First-principles data

r2SCAN+U+rVV10 predicts that Ti2I3Cl (Pmn21, orthorhombic) has a hole density of states mass of 9.1 m_e, an effective density of valence states at 300 K of 6.9e+20 per cm³ and a distance to the next valence band of its spin of 0.00 eV.
r2SCAN+rVV10 gives AgGe$_{5}$Te$_{6}$ (C2/m) a volume of 25.6 Å³ per atom.
r²SCAN predicts that intermetallic Mg$_{2}$Rh$_{4}$AlSn (P4/mmm) has an interband ε2 (0.5 eV) of 16, an interband ε2 (0.75 eV) of 19, an interband ε2 (1 eV) of 24, an interband ε2 (1.25 eV) of 26, an interband ε2 (1.5 eV) of 24 and an interband ε2 (2 eV) of 18.
r²SCAN gives intermetallic In$_{4}$Sn$_{3}$ (R$\bar{3}$m) a states at the Fermi level per eV per atom of its element (In 5s) of 0.094, a states at the Fermi level per eV per atom of its element (In 5p) of 0.37, a states at the Fermi level per eV per atom of its element (Sn 5s) of 0.055 and a states at the Fermi level per eV per atom of its element (Sn 5p) of 0.49.